Computed values

A defect pair of Si substituting for Al and Si substituting for Al (Si_Al–Si_Al) in theta-aluminum(III) oxide (charge -1, spin 1/2, on the Al site with 4 O at a mean 1.77 Å and the Al site with 6 O at a mean 1.93 Å, about Cs symmetry, nucleus: Al with 4 O at 1.77 to 1.82 Å, 2.72 Å from the atom with the most spin, mean of 2 alike) was studied in DD-PBE0 on HSE06 geometries (remark: this charge is never the stable one), where its ²⁷Al quadrupolar coupling constant equals -3.07 MHz and its local spin population from Voronoi analysis equals 0.152 electrons.
W substituting for Al (W_Al) in aluminium nitride (charge +2, spin 1/2, about Cs symmetry, nucleus: Al with 4 N at 1.85 to 1.94 Å, 3.21 Å from the atom with the most spin, mean of 2 alike) was studied in r2SCAN on HSE06 geometries, where its ²⁷Al quadrupolar coupling constant equals 7.25 MHz and its local spin population from Voronoi analysis equals 0.010 electrons.